We ran r2SCAN meta-GGA on the (01-11) surface of GeSi3O8 (space group P3221) and found that its γ_surf is 1.58 J m⁻².

We ran r2SCAN+rVV10 on Ca3SnTe4 (space group R-3m) and found that its crystal density is 4.82 g/cc, its E_hull (compound itself excluded from the hull) is 25 meV atom⁻¹ and its atomisation energy per atom is 3.99 eV atom⁻¹.

We ran vdW-DF-cx on Hf8Te7Se32S (space group C2/m) and found that its net magnetic moment μ is 0.00 μB per atom.

We ran r2SCAN+rVV10 on CaBiScSe4 (space group P2/m) and found that its shear modulus G is 31 GPa and its Young's modulus E is 77 GPa.